Computed values

- Ti4Ir4Si3Ge (space group Pm): SevenNet-l3i5 (machine-learned potential) TiIrSi–TiIrGe mixing energy (Pnma endmembers as reference) -1.685 meV atom⁻¹